First-principles data

silicon carbide (C2), gallium on the silicon site (Ga<sub>Si</sub>) (site 2 of 3), on 1 of 15 sublattice sites / r²SCAN / lattice parameter along the a axis: 4.294 Å / length of lattice vector c: 2.944 Å / change in cell volume per atom: 0.903 %